Calculations on the (100) surface of AgZn2AlSe4 (I-42m) (11.5 Å film) with HSE06 yield a mean distance to the nearest neighbour of 2.393 Å, a distance between the film's outermost nuclei of 11.84 Å and a shortest distance between two atoms of 2.292 Å. Calculations on Y substituting for U in UNi2Ge2 (I4/mmm) (1 in 6) with PBEsol yield a density of states within about 0.4 eV of the Fermi level of 1.517 states/eV per atom, a spin polarisation near the Fermi level of 9.03 %, a net spin moment of the cell of 2.122 μB and a largest spin moment on one atom of 1.790 μB. Calculations on the (001) surface of Sc2NO (C2/c) (8.9 Å film) with HSE06 yield a theoretical band gap of 0.00 eV. Calculations on the (11-20) surface of InGa4As2Sb3 (R3m) (4.3 Å film) with LDA yield an ionization potential of 5.11 eV.